Computed values

Task: estimate the r2SCAN+rVV10 result for a Mn interstitial (Mn_i) in ordered In0.75Al0.25As [P-43m] (an ordered alloy).
Answer: nearest-neighbour Mn–As distance, charge state +2 2.56 Å